Computed values

Compound	Space group	System	Theory	Result
LuNi4Ga	F-43m	-	r2SCAN+rVV10	density of states N(E) averaged over approximately E_F ± 0.2 eV 0.716 states/eV per atom
BaSrAg2As2	P-3m1	-	LDA	calculated band gap 0.00 eV
VSnO4	Cmmm	-	r2SCAN+D3(BJ)-ATM	calculated band gap 0.60 eV
MgZr2Sn	P4/mmm	-	PET-MAD-S 1.6 (machine-learned potential)	lowest zone-centre optic mode frequency (negative when imaginary) 133.6 cm^-1
HfTiZnGa	I-4m2	-	r²SCAN	resistivity–mean free path product in the basal plane 10.56 10⁻¹⁶ Ω m²; (ρλ)_c 25.65 10⁻¹⁶ Ω m²
SiCl3	R-3	at 2 GPa	HSE06+D3	lowest zone-centre optic mode frequency (negative when imaginary) 41.64 cm^-1
LaZnSbN	R3m	-	PBEsol	stiffness matrix element C44 36.48 GPa; Drude plasma energy ħω_p averaged over directions 3.996 eV; basal-plane Drude plasma energy ħω_p 4.822 eV; Drude plasma energy ħω_p along the c axis 1.180 eV; mean ρ_0 × λ over crystal directions 20.15 10⁻¹⁶ Ω m²; resistivity–mean free path product in the basal plane 14.04 10⁻¹⁶ Ω m²
MgRhCu2	I4/mmm	-	r²SCAN	cell volume per atom 13.4 A^3/atom